Simulation summary

| Crystal | Symmetry | System | Functional | D(E) averaged from about 0.4 eV below to about 0.4 eV above EF [states/eV per atom] |
|---|---|---|---|---|
| SnSi5Ge5C | Pm | Sb substituting for Si (site 1 of 5), 1 in 10 | GGA-PBE | 0.129 |